{"compound": "Mg4La2AuAg", "space_group": "Amm2", "system": "Amm2 order with 67% unlike pairs", "method": "PBEsol", "electronic density of states near the Fermi level (within about 0.4 eV) [states/eV per atom]": 0.645}
{"compound": "In8C4S2TeSe", "space_group": "#44", "method": "r2SCAN", "electronic density of states near the Fermi level (within about 0.4 eV) [states/eV per atom]": 0.193}
{"compound": "Pd9CoFe2", "space_group": "#123", "method": "optPBE-vdW", "electronic density of states near the Fermi level (within about 0.4 eV) [states/eV per atom]": 1.139, "electron spin polarization in an energy window around EF [%]": -53.50, "maximum atom-resolved spin moment [Bohr magnetons]": 3.195}
{"compound": "Ni3P", "space_group": "#82", "system": "ε_[001] = +2.4%, uniaxial", "method": "MS2", "electronic density of states near the Fermi level (within about 0.4 eV) [states/eV per atom]": 0.632}
{"compound": "CdAlAg10", "space_group": "#12", "system": "under biaxial strain of -2.25% in the (010) plane", "method": "PBEsol", "electronic density of states near the Fermi level (within about 0.4 eV) [states/eV per atom]": 0.275, "average in-plane stress (tensile positive) [GPa]": -3.618}
{"compound": "AuAg3Sb4Te4", "space_group": "#2", "system": "P-1 ordering, 50% unlike pairs", "method": "HSE12s", "electronic density of states near the Fermi level (within about 0.4 eV) [states/eV per atom]": 0.237}
{"compound": "PbHf2KSe6", "space_group": "#15", "method": "SG4", "electronic density of states near the Fermi level (within about 0.4 eV) [states/eV per atom]": 0.329}
{"compound": "VNiO4", "space_group": "#12", "method": "r2SCAN", "electronic density of states near the Fermi level (within about 0.4 eV) [states/eV per atom]": 0.195, "electron spin polarization in an energy window around EF [%]": 93.89, "maximum atom-resolved spin moment [Bohr magnetons]": 0.920}
{"compound": "Nb3Ru5Ir4", "space_group": "Pmmm", "system": "on the lattice of Nb3Ru5Co4", "method": "PBEsol", "electronic density of states near the Fermi level (within about 0.4 eV) [states/eV per atom]": 0.711, "isotropic shear modulus μ (Hill approximation) [GPa]": 228.3, "Young's modulus (Voigt–Reuss–Hill average) [GPa]": 591.4, "Poisson's ratio (Voigt–Reuss–Hill average)": 0.295, "longitudinal acoustic velocity (polycrystalline average) [km/s]": 6.924, "polycrystalline shear wave velocity [km/s]": 3.733}
{"compound": "Pt2FeTa", "space_group": "#139", "system": "parallel spins", "method": "LDA", "electronic density of states near the Fermi level (within about 0.4 eV) [states/eV per atom]": 0.644, "electron spin polarization in an energy window around EF [%]": -47.91, "maximum atom-resolved spin moment [Bohr magnetons]": 2.242}
{"compound": "Ir4Co4RhNb3", "space_group": "#10", "method": "PBEsol", "electronic density of states near the Fermi level (within about 0.4 eV) [states/eV per atom]": 0.753}
{"compound": "RhCu3Y2B4C2", "space_group": "#21", "method": "r2SCAN", "electronic density of states near the Fermi level (within about 0.4 eV) [states/eV per atom]": 0.356}
{"compound": "AlHf4C3", "space_group": "#194", "system": "under biaxial strain of +0.5% in the (11-20) plane", "method": "MS-PBEl", "electronic density of states near the Fermi level (within about 0.4 eV) [states/eV per atom]": 0.216}
{"compound": "HgPbTe2", "space_group": "#12", "system": "ε_biax = -2.4% in the (010) plane, all other strains zero", "method": "PBEsol", "electronic density of states near the Fermi level (within about 0.4 eV) [states/eV per atom]": 0.315, "strain energy per atom [meV/atom]": 13.05, "average in-plane stress (tensile positive) [GPa]": -3.038}
{"compound": "Sb4SeS", "space_group": "#164", "system": "same cell size and shape as Bi4SeS", "method": "optPBE-vdW", "electronic density of states near the Fermi level (within about 0.4 eV) [states/eV per atom]": 0.572}
{"compound": "Ge8SiC7", "space_group": "#156", "system": "pressure: 1 GPa", "method": "r²SCAN+rVV10", "electronic density of states near the Fermi level (within about 0.4 eV) [states/eV per atom]": 0.227}
{"compound": "Ga3Co6Fe", "space_group": "#11", "system": "ε_[100] = +1.5%, uniaxial", "method": "HSE06", "electronic density of states near the Fermi level (within about 0.4 eV) [states/eV per atom]": 0.282, "electron spin polarization in an energy window around EF [%]": -15.38, "maximum atom-resolved spin moment [Bohr magnetons]": 3.265}
{"compound": "ZrSeTe", "space_group": "#11", "method": "r²SCAN+D3(BJ)", "electronic density of states near the Fermi level (within about 0.4 eV) [states/eV per atom]": 0.151}
{"compound": "AlPt12Fe3", "space_group": "#123", "method": "PBEsol", "remark": "not the ground state", "electronic density of states near the Fermi level (within about 0.4 eV) [states/eV per atom]": 0.980, "electron spin polarization in an energy window around EF [%]": -30.29, "maximum atom-resolved spin moment [Bohr magnetons]": 3.290}
{"compound": "Ni10Pd4CoFe", "space_group": "#12", "system": "ε_[010] = -1%, uniaxial", "method": "PBEsol", "electronic density of states near the Fermi level (within about 0.4 eV) [states/eV per atom]": 1.274, "electron spin polarization in an energy window around EF [%]": -51.69, "maximum atom-resolved spin moment [Bohr magnetons]": 2.720, "strain energy per atom [meV/atom]": 0.772, "σ_uniaxial (tensile > 0) [GPa]": -2.105}
{"compound": "V3GeN2", "space_group": "P63/mmc", "method": "PBEsol", "electronic density of states near the Fermi level (within about 0.4 eV) [states/eV per atom]": 0.855}
{"compound": "CuCa2BaSi2O8", "space_group": "#164", "method": "LDA+U", "electronic density of states near the Fermi level (within about 0.4 eV) [states/eV per atom]": 0.171, "electron spin polarization in an energy window around EF [%]": -100, "maximum atom-resolved spin moment [Bohr magnetons]": 0.688}
{"compound": "Sn2TiWSe8", "space_group": "#12", "system": "under biaxial strain of +1% in the (001) plane", "method": "revTPSS", "remark": "doubtful: the average over energy may be far from the value at the Fermi level itself, and can even change the other way", "electronic density of states near the Fermi level (within about 0.4 eV) [states/eV per atom]": 0.491}
{"compound": "Mo4Co2NiRu", "space_group": "Pmm2", "method": "r2SCAN", "electronic density of states near the Fermi level (within about 0.4 eV) [states/eV per atom]": 0.971}